DFT results

Task: estimate the r2SCAN meta-GGA result for LuAg2 (I4/mmm).
Answer: cell volume per atom 20.0 Å³ per atom

Q: What does mTASK give for CsSrTlCl6 (P312)?
A: The calculated energy gap is 3.69 eV.